Computed values

## Ga₂InAlP₄ (P3m1), P3m1 order with 30% unlike pairs
PBE+D4 results
remark: doubtful: it includes the strain energy of another functional's geometry
ΔEf: -0.40 eV atom⁻¹

## ordered Sn₀.₅Ge₀.₅S (P1)
vdW-DF-C09 results
ΔEf: -0.65 eV atom⁻¹

## TiTaAl₆ (Cmmm)
LDA results
ΔEf: -0.38 eV atom⁻¹

## Sc₂O₂Se (I4/mmm)
PBEsol results
ΔEf: -2.98 eV atom⁻¹